Simulation summary

compound & symmetry & case & method & remark & result \\
\hline
Cu2BiInSe4 & I-42m, no. 121 & Sb_Bi defect, sublattice concentration 1/4 & PBEsol & - & calculated widest band gap in the vicinity of the Fermi level 0.440 eV; calculated HOMO-LUMO energy gap ΔEHL 0.440 eV \\
ordered Sc0.25Al0.75N & Amm2, no. 38 & C_N defect (next to 4 Al), sublattice concentration 1/32 & HSE06 & - & calculated widest band gap in the vicinity of the Fermi level 1.863 eV; calculated HOMO-LUMO energy gap ΔEHL 1.664 eV; net μ_spin per cell 1 μ_B; maximum site-projected spin moment 0.463 μ_B \\
Y6UO12 & R-3 & N substituting for O (4-fold site), 1 in 24 & r²SCAN & doubtful & calculated widest band gap in the vicinity of the Fermi level 1.447 eV \\
KCr5Se8 & C2/m, no. 12 & neutral V_Cr defect (site 3 of 3), 28 atoms/cell & HSE06 & doubtful & calculated widest band gap in the vicinity of the Fermi level 0.235 eV; calculated HOMO-LUMO energy gap ΔEHL 0.019 eV; net μ_spin per cell 24 μ_B \\